| Compound | Symmetry | Theory | Net moment [μB/atom] |
|---|---|---|---|
| orthorhombic Zr$_{3}$Rh$_{5}$ | Cmcm | DFT (r2SCAN) | 0.00 |
| tetragonal TlFeSe$_{2}$ | I-4m2 | DFT (r2SCAN) | 0.00 |
| cubic TiFeCo$_{2}$ | Fm-3m | DFT (r2SCAN) | 1.43 |
| tetragonal CaIn$_{2}$Sn | P4/mmm | DFT-PBEsol | 0.00 |
| monoclinic Ti$_{2}$Sn | P2$_{1}$/m | DFT (r2SCAN) | 0.00 |
| orthorhombic SiSbH | Cmc2$_{1}$ | r2SCAN+rVV10 | 0.00 |
| orthorhombic SrIn$_{4}$PbTe$_{2}$ | Cmcm | r2SCAN+rVV10 | 0.00 |
| rhombohedral LuAgSe$_{2}$ | R3m | r2SCAN+rVV10 | 0.00 |
| orthorhombic LiYbSb | Pnma | DFT (r2SCAN) | 0.00 |
| hexagonal Sc$_{2}$ZrAlC$_{2}$ | P6$_{3}$/mmc | DFT-PBEsol | 0.00 |
| hexagonal KPd$_{3}$Pb$_{2}$ | P6mm | DFT-PBEsol | 0.00 |
| CoTe2 | P-3m1 | DFT (r2SCAN) | 0.00 |
| cubic Ce$_{3}$AlN | Pm-3m | DFT-PBEsol | 0.41 |
| orthorhombic CeRuC$_{2}$ | Amm2 | DFT (r2SCAN) | 0.00 |
| Ba2CaB6O12 | R-3 | hybrid DFT (HSE06) | 0.00 |
| orthorhombic Tl$_{3}$NbO$_{4}$ | Ama2 | DFT (r2SCAN) | 0.00 |
| monoclinic BT2 (BaTi$_{2}$O$_{5}$) | C2/m | r2SCAN+rVV10 | 0.00 |
| cubic Ti(SeO$_{3}$)$_{2}$ | Pa-3 | hybrid DFT (HSE06) | 0.00 |
| L12 Pd3Au | Pm-3m | DFT-PBEsol | 0.00 |
| monoclinic RbBrF$_{2}$ | C2/m | r2SCAN+rVV10 | 0.00 |
| CsWAsO6 | P3 | DFT (r2SCAN) | 0.00 |
| LaWN3 | Pna21 | DFT (r2SCAN) | 0.00 |
| orthorhombic RbAlSi$_{2}$O$_{6}$ | C222$_{1}$ | DFT (LDA) | 0.00 |
| tetradymite-type Bi$_{2}$TeSe$_{2}$ | - | rev-vdW-DF2 | 0.00 |
| V$_{4}$AlC$_{3}$ MAX phase | - | DFT (r2SCAN) | 0.00 |
| MgAu2SnSe4 | I-4 | r2SCAN+rVV10 | 0.00 |
| rhombohedral K$_{3}$TlF$_{4}$ | R3m | DFT (r2SCAN) | 0.00 |
| orthorhombic Li$_{4}$Bi$_{2}$Te | Fmmm | optB86b-vdW | 0.00 |
| tetragonal LiSb | P4/mmm | DFT (r2SCAN) | 0.00 |
| monoclinic Na$_{4}$CuAgSb$_{2}$ | C2/m | r2SCAN+rVV10 | 0.00 |
| Zn3In2Se6 | R3 | r2SCAN+rVV10 | 0.00 |
| tetragonal BaRe$_{2}$P$_{2}$ | I4/mmm | DFT (r2SCAN) | 0.00 |